DFT results

HSEsol predicts that a (1 1 0)-oriented surface of Mg2ZnO3 (space group Cmc21, orthorhombic) (9.8 Å film) (remark: doubtful: it includes the strain energy of another functional's geometry) has a surface energy of 1.3 J/m².